formula & symmetry & case & functional & remark & surface energy [J/m²] \\
\hline
H$_2$SiCO (100) & P4/m & - & r²SCAN+rVV10 & - & 0.10 \\
ZrPtAu (112) & I4mm & - & DFT-r2SCAN & - & 1.74 \\
CeNi$_3$ (0001) & P6$_3$/mmc & without spin polarization & r²SCAN+rVV10 & - & 1.62 \\
AcGe$_3$ (10$\bar{1}$4) & R$\bar{3}$m & - & DFT-r2SCAN & perhaps lowered by a distortion & 0.54 \\
TiMo$_3$C$_4$ (01$\bar{1}$3) & P$\bar{3}$m1 & - & DFT-r2SCAN & - & 2.20 \\
Ni5Be4Si2 & Immm & (011) surface, no spin & DFT-r2SCAN & - & 2.21 \\
Li$_2$HfNb$_6$O$_{11}$ (01$\bar{1}$1) & P$\bar{3}$m1 & - & DFT-r2SCAN & may be polar & 1.45 \\
LiAgBeSiS4 & I-4 & (101) surface & DFT-r2SCAN & - & 0.53 \\